TiPt2Ga (Pmmn, no. 59), Ge_Ga center, 1 in 8 / mBEEF / electronic DOS in a window of about ±0.4 eV centered on the Fermi energy: 0.515 states/eV per atom
Ru2Al3 (I4/mmm, no. 139) / r2SCAN-L / electronic DOS in a window of about ±0.4 eV centered on the Fermi energy: 0.318 states/eV per atom
(010) ScAgTe2O8 surface (Cmmm, no. 65), 10.7 Å film / HSE03 / computed VBM–CBM gap: 0.9 eV
(10-10) Sc3Rh4Zn surface (R-3m, no. 166), 6.4 Å film / DFT (r2SCAN) / average nearest-neighbour interatomic distance: 2.582 angstrom / vertical distance between the film's topmost and bottommost nuclei: 5.277 angstrom / shortest interatomic distance d_min: 2.438 angstrom